* VNbLaSrO6 (Pc): HSE06 mean atomic volume 13 A^3/atom
* Na5MgSiAs (P-6m2): PBE mean atomic volume 25 A^3/atom
* AlRuFeTi (P4/nmm): r2SCAN mean atomic volume 14 A^3/atom
* ordered Sr0.5Ca0.5S (P-3m1): r²SCAN+rVV10 mean atomic volume 25 A^3/atom